Computed values

Calculations on O2Ru (110) (No. 141) (4.0 Å thick) with PW91 yield a work function of 4.65 eV. In the lab, O2Ru (tetragonal, P42/mnm) shows a work function of 5.2 eV. With PBE, we obtain for a thin film exposing the (110) face of AgInNaY (~8 Å thick, outermost In replaced by Cd) a work function of 3.19 eV. Calculations on alpha-W (111) (3.6 Å thick) with r2SCAN+rVV10 yield a work function of 4.34 eV. Experiment gives the (111) surface of W (Im-3m) a work function of 4.35 eV (single crystal, (111) face). With r2SCAN, we obtain for S-site Br (5-fold site) in a sheet of ordered Sb2S1.5Te1.5 (site fraction 1/6) (remark: doubtful) a work function of 4.17 eV. With HSE06, we obtain for alpha-Si2Sr (001) (8.1 Å thick) (remark: doubtful) a work function of 3.53 eV. With PBE+D3(BJ), we obtain for a two-dimensional structure of NbSSe (No. 164) (4-layer stack) a work function of 5.60 eV. Calculations on Au2Pd (001) (No. 139) (6.0 Å thick) with PBE yield a work function of 5.18 eV. With PW91, we obtain for a neutral Bi-on-Te antisite (6-fold site) in a sheet of Bi2GeTe4 (+1% in-plane biaxial strain, 28-atom supercell) a work function of 5.03 eV. Calculations on CoRh (100) (No. 59) (7.8 Å thick) with r2SCAN (remark: doubtful) yield a work function of 4.49 eV. With PBEsol, we obtain for the (110) surface of RhNiAl2 (P4/mmm) (6.3 Å film) a work function of 4.84 eV. Calculations on ordered NbAs0.5P0.5 (010) (No. 44) (6.9 Å thick) with PBE yield a work function of 4.60 eV. With r2SCAN, we obtain for NiAs-type CuSn (10-10) (No. 194) (7.1 Å thick) a work function of 4.29 eV.